Calculated properties

| compound | space group | system | method | remark | result |
|---|---|---|---|---|---|
| Ag16Hg7Ge8NbS32 | P1 | - | r2SCAN meta-GGA | - | volume 23 Å³/atom |
| L12 Ni₃Si | - | - | r²SCAN, from the Fermi surface | - | mean plasma frequency 1.97 eV |
| AsTeSe | C2/m, #12 | - | r2SCAN meta-GGA | with spin-orbit coupling | energy above competing phases 42 meV/atom |
| AlTe | I4/mmm, #139 | - | r²SCAN+rVV10 | - | net magnetic moment 0.0 μB/atom |
| Bi₆NpO₁₂ | R3̄, #148 | - | r2SCAN meta-GGA | - | volume 16 Å³/atom |
| MoCr₂C | Cmcm, #63 | (112)-oriented surface, nonmagnetic calculation | r2SCAN meta-GGA | - | surface energy 3.1 J/m2 |
| CuCd₂GaTe₄ | I4̄2m, #121 | - | r2SCAN meta-GGA | - | bulk modulus 46 GPa |
| Sc₅Sb₄S | I4/mmm, #139 | - | r²SCAN+rVV10 | - | formation energy -1.3 eV/atom |
| Ag₂CdSiTe₃Se | Cm, #8 | - | DD-RSH-CAM with spin-orbit coupling | - | calculated excess of the least direct gap over the band gap by DD-RSH-CAM 0.00 eV |
| AgAlTeSe | I2₁2₁2₁, #24 | neutral Ag vacancy | r²SCAN+rVV10 | - | change of the net moment by a vacancy 0.00 μB |
| Bi₁₆ZrO₁₉(SO₃)₇ | P1, #1 | - | HSE06 hybrid DFT | - | volume 16 Å³/atom |
| Cs₃GaSe₃ | P2₁/c, #14 | - | r²SCAN+rVV10 | - | density 4.52 g/cm³; energy above competing phases -20 meV/atom; cohesive energy 3.24 eV/atom |
| PdCu₃Au₄ | P4/mmm, #123 | - | r2SCAN meta-GGA | - | net magnetic moment 0.0 μB/atom |
| LiBC₄N₄ | P4̄3m, #215 | (110)-oriented surface | r2SCAN meta-GGA | - | ionization energy 9.6 eV |
| BaSr₁₅Cu₈O₂₄ | C2, #5 | - | r²SCAN+U | - | largest atomic moment 0.53 μB; magnetisation 0.00 T; lead of parallel spins over the best other order -185 meV per magnetic atom |
| Ac₃CoO₆ | Cmc2₁, #36 | - | r²SCAN (on a learned potential's structures, which DFT didn't relax again where its forces were small, with any size correction from that potential's own relaxations) | - | migration barrier for interstitial Cu along the easiest path 0.632 eV |
| Ta₂W₅Mo₅ | C2/m, #12 | - | r2SCAN meta-GGA | - | density 15.16 g/cm³; energy above competing phases 27 meV/atom; cohesive energy 7.07 eV/atom; states at Fermi level 0.42 per eV per atom |
| ZrP₂ | Pnma, #62 | - | r²SCAN+rVV10 | - | shear modulus 86 GPa; Young's modulus 213 GPa |
| Y₇BiV₈O₃₂ | I4̄, #82 | - | r²SCANh | - | density 5.12 g/cm³; energy above competing phases 23 meV/atom |
| MnCo5Al4 | P4/mmm | (110) surface | r2SCAN meta-GGA | - | work function 4.9 eV |
| KNaPrNbO₅ | P4/nmm, #129 | Pr-on-K antisite | the study of a defect in HSE06 (on r²SCAN's structures) | 4f levels left out | defect's acceptor level by HSE06, above the valence-band top 4.72 eV |
| HfTc₂Sb | Fm3̄m, #225 | (331)-oriented surface | r²SCAN+rVV10 | - | surface energy 2.5 J/m2 |
| Ba₂MgTe₃ | Pnma, #62 | - | r²SCAN+rVV10 | - | net magnetic moment 0.0 μB/atom |
| Sr₇Cu₈CoO₁₆ | P1, #1 | - | r²SCAN+U | - | volume 13 Å³/atom |
| LuPdGa | Pnma | (101) surface | r2SCAN meta-GGA | - | work function 3.5 eV |
| Sc₄Se₃S | Cmmm, #65 | - | r2SCAN meta-GGA | - | shear modulus 47 GPa; Young's modulus 121 GPa |
| Ca₃Al₂As₄ | C2/c, #15 | (101̄)-oriented surface | r2SCAN meta-GGA | - | ionization energy 4.3 eV |
| Sc₂Ni₂Cu | Immm, #71 | - | r2SCAN meta-GGA | - | density 5.91 g/cm³; energy above competing phases 0 meV/atom; cohesive energy 4.64 eV/atom; states at Fermi level 0.60 per eV per atom |
| Sc₂Sn₂O₇ | P2₁/m, #11 | - | r²SCAN+rVV10 | - | formation energy -2.6 eV/atom |
| Na₂Te₄O₉ | P1̄, #2 | - | HSE06 hybrid DFT | - | calculated band gap 4.1 eV |
| CuNb₃O₈ | P2₁/c, #14 | - | r2SCAN meta-GGA | - | bulk modulus 141 GPa |
| KTiTaO₅ | Pnma, #62 | - | r2SCAN meta-GGA | - | bulk modulus 72 GPa |